First-principles data

We ran r²SCAN on Sc4ZrPd (No. 123) and found that its real part of the dielectric constant at a wavelength of 633 nm is -4.4 and its imaginary permittivity ε″ at 633 nm is 14.